Calculated properties

Within r²SCAN, tetragonal ThPd4Pt8 (I4/mmm) is found to have a D_calc of 17.02 g/cm^3, an energy relative to the most stable decomposition products of 141 meV per atom, a cohesive energy of the solid of 5.50 eV atom⁻¹ and a density of states at the Fermi level of 1.12 per eV per atom.